DFT results

Ga2Sb2S (P-6m2, No. 187), (11-21) slab
functional: r2SCAN+rVV10
remark: perhaps lowered by a distortion
surface energy: 0.28 J/m2

rock-salt CrN (Fm-3m, No. 225)
functional: r²SCAN
density: 6.17 g/cm³
energy above competing phases: -315 meV/atom
cohesive energy: 5.00 eV/atom
observed: density 6.1 g/cm³ (B1, X-ray density), cohesive energy 5.15 eV per atom (rock-salt)

ZnCaS2 (P3m1, No. 156)
functional: r²SCAN
theoretical band gap: 2.31 eV

BiK18P5 (P-6m2, No. 187)
functional: r2SCAN+rVV10
net magnetic moment: 0.00 μB/atom

TiBN2 (Amm2)
functional: r²SCAN
net magnetic moment: 0.00 μB/atom

CuRhRaH6 (C2/m, No. 12)
functional: r²SCAN
net magnetic moment: 0.00 μB/atom

Al2Ge3N4 (P2_1, No. 4)
functional: r²SCAN
net magnetic moment: 0.00 μB/atom

CaAs (P-62m)
functional: HSE06
theoretical least direct gap: 1.60 eV

B2SeS2 (C2, No. 5)
functional: r2SCAN+rVV10
density: 3.20 g/cm³
energy above competing phases: 23 meV/atom
cohesive energy: 4.66 eV/atom

MgLa2Te4 (Fd-3m, No. 227)
functional: the learned potential PET-MAD, at its own relaxed structure and not DFT's
volume in a learned potential, at its own relaxed structure: 39.23 Å³ per atom
formation energy in a learned potential, at its own relaxed structures: -1.590 eV per atom
energy above rivals in a learned potential, at its own relaxed structures: 83 meV per atom

AlGe3N5 (P6_3/m, No. 176)
functional: r²SCAN
density: 4.93 g/cm³
energy above competing phases: 76 meV/atom
cohesive energy: 4.77 eV/atom

ZrNbAl (Cmmm)
functional: r²SCAN
net magnetic moment: 0.00 μB/atom

SiF4 (I-43m, No. 217)
functional: r²SCAN
density: 2.24 g/cm³
cohesive energy: 5.02 eV/atom
observed: density 2.18 g/cm³

Mn2RuAl2Ge (P4/mmm), (001) surface
functional: r²SCAN
work function: 5.13 eV

Sn6PbGeS8 (R3, No. 146), spin polarisation off
functional: r2SCAN+rVV10
volume: 25.9 Å³/atom

MgCdAs8 (P-1)
functional: r2SCAN+rVV10
volume: 23.6 Å³/atom

SrTcO3 (Pnma)
functional: HSE06
theoretical least direct gap: 2.72 eV
density: 6.32 g/cm³

Ni9FeLa2 (Immm, No. 71)
functional: r²SCAN
net magnetic moment: 0.49 μB/atom

Mo6Sr8O21 (R3, No. 146), spin polarisation off
functional: r²SCAN
density: 5.81 g/cm³
cohesive energy: 5.71 eV/atom
states at Fermi level: 0.308 per eV per atom

In2SiO5 (Pnma, No. 62)
functional: r²SCAN
net magnetic moment: 0.00 μB/atom

Ru2P (Fm-3m), (100) surface
functional: r²SCAN
surface energy: 1.78 J/m2

Ru3S5F2 (Pc, No. 7)
functional: r2SCAN+rVV10
theoretical least direct gap: 0.15 eV

Zn3B2O6 (R-3c, No. 167)
functional: r²SCAN
net magnetic moment: 0.00 μB/atom

ScCrF5 (Pnma)
functional: r2SCAN+U
remark: the magnetic order is undecided
largest atomic moment: 3.07 μB
magnetisation: 0.45 T
lead of parallel spins over the best other order: 0.0 meV per magnetic atom